Q: What does HSE06 hybrid DFT give for B on C's site next to O on C's site in C (Fd-3m) (charge -2, spin 1/2, about C1 symmetry, nucleus: C with 4 C at 1.47 to 1.55 Å, 1.47 Å from the atom with the most spin, the higher in isotropic coupling's size of 2 such)?
A: The isotropic ¹³C hyperfine coupling a is -27.2 MHz, the axial ¹³C hyperfine coupling b (A∥ = a + 2b) is 1.03 MHz, the net spin on the atom (in its Voronoi cell) is -0.005 electrons, the net s spin on the atom (in its PAW sphere) is -0.004 electrons and the net p spin on the atom (in its PAW sphere) is -0.018 electrons.

Task: estimate the r2SCAN+rVV10 result for the reaction Sc* + 3 F* + NH3(g) → Sc vacancy + ScF3(NH3)(g) at a top Sc atom (originally bonded to 6 F) on ScF3 (100) facet at its site of sixfold coordination (simulation cell with a 1.62 nm² cross-section parallel to the surface) (remark: not checked against measurements; includes a rearrangement of the surface; the vacancy's form may be peculiar to r2SCAN+rVV10).
Answer: overall reaction energy per atom removed 3.06 eV

Q: What does r2SCAN meta-GGA give for an In atom (neighbours O at 2.06, 2.10 and 2.10 Å; H at 1.68 Å; nearest metal Ga at 3.39 Å; 1.68 Å from the defect) at interstitial H (charge -1; as H on metal; nearest metals In at 1.7 Å, Ga at 2.7 Å, In at 2.8 Å, Ga at 2.8 Å and Ga at 3.4 Å) in indium gallium oxide (amorphous, 1 In per 1 Ga) (remark: not checked against measurements; a learned potential made the glass; usually not the lowest form at this charge; without the cell's charged background, about 0.2 eV higher per unit of positive charge; with the core hole its sign may differ)?
A: The initial-state In 1s binding-energy shift (relative to its element's mean in the defect-free film) is 0.46 eV and the initial-state In 1s binding-energy shift (relative to the same atom without the defect) is -0.28 eV.

Task: estimate the ωB97M-V/SMD//B3LYP-D4 with 12 explicit outer waters and a learned potential's vibrations result for the aqueous conversion of [Bi(C2O4)(OH)(H2O)3] (pentagonal pyramidal, singlet, ligand bound by 2 carboxyl O) to [Bi(C2O4)(OH)(H2O)4] (pentagonal bipyramidal, singlet, ligand bound by 2 carboxyl O) (balanced by liquid water; ligand, in any protonation state: oxalate) (remark: not checked against measurements; unsure by about 10 kJ/mol).
Answer: standard Gibbs energy change at 25 °C 7.0 kJ/mol

Q: What does DFT (PBEsol) give for HfO2:Sc (Pca2₁, 6.25% cation-site substitution, 1.56% of O sites vacant for charge balance) (ε = 0% (biaxial), (111) film, Hf30Sc2O63 SQS supercell, uniform P reversal, spacer and polar layers trading places) (remark: not checked against measurements)?
A: The switching barrier is 65.3 meV per formula unit, the energy of the reversed state relative to the start, with the dopants left in place is 12.8 meV per formula unit and the spontaneous polarization (half the charge switched along c) is 50.8 μC/cm².

Q: What does r2SCAN+rVV10 give for a rearranged form of α-cristobalite SiO2(101) with NH2, after replacing 3.7 NH2 per nm² by F (1.63 nm² cell) (remark: the surface is metastable, as it has a lower form)?
A: The shift of the vacuum level from the unmodified surface (against the potential deep in the slab) is 1.89 eV.

Task: estimate the r2SCAN+rVV10//rev-vdW-DF2 result for oxygen adatom on Si-terminated NiSi2(111) bearing 15.6 preadsorbed Si atoms per square nanometre (1.15 nm² of surface per periodic cell) (remark: the same calculation in rev-vdW-DF2 missed its lab check on clean surfaces).
Answer: formation energy (against H2O(g) and H2(g)) -0.74 eV and change in adsorption energy from the clean surface (positive if weaker) -0.73 eV

Q: What does r2SCAN molecular dynamics give for a recoiling F atom in AlF3 (α-AlF3 structure, bonded to 2 Al, 176-atom cell at 0 K, kicked about 3° off [-1010], 78° from pointing at a bonded neighbour, on a line that passes 0.2 Å from the F atom 3.4 Å ahead, one trajectory after a recoil of 20.6 eV)?
A: The potential energy over the perfect crystal's (at 340.92 fs) is 9.31 eV.